Calculated properties

Calculations on Bi substituting for Sn (Bi(Sn)) in tetragonal rutile SnO2 with DD-RSH-CAM (remark: this charge state isn't settled) yield a distance from the Bi atom to its nearest neighbour, O (charge +1) of 2.07 Å, a displacement of the Bi atom from the lattice site (charge +1) of 0.00 Å, a distance from the Bi atom to its nearest neighbour, O (charge -1) of 2.24 Å and a displacement of the Bi atom from the lattice site (charge -1) of 0.00 Å.
With r2SCAN, we obtain for Bi substituting for La (Bi(La)) in cubic La2O3 (#206) (Wyckoff 8a site, 6-fold coordinated by O, mean neighbour distance 2.45 Å) a distance from the Bi atom to its nearest neighbour, O (charge +2) of 2.17 Å, a displacement of the Bi atom from the lattice site (charge +2) of 0.00 Å, a distance from the Bi atom to its nearest neighbour, O (charge 0) of 2.39 Å, a displacement of the Bi atom from the lattice site (charge 0) of 0.01 Å, a distance from the Bi atom to its nearest neighbour, O (charge -2) of 2.36 Å and a displacement of the Bi atom from the lattice site (charge -2) of 0.83 Å.